## Ti2GeSeS4 in P21/m, (100) slab
r²SCAN results
specific surface energy: 0.0 J m⁻²

## LiCuGaAlS4 in I-4, (110) slab
r²SCAN results
specific surface energy: 0.6 J m⁻²

## NiGa16TiSn6O40 in P1, (021) slab, no spin
r²SCAN results
remark: may be polar
specific surface energy: 1.1 J m⁻²

## MgHfAs2 in I41/amd, (001) slab
r²SCAN results
specific surface energy: 0.6 J m⁻²